compound; space group; method; formation energy from the elements [eV atom⁻¹]
MgZrO3; R32; r2SCAN+rVV10; -3.40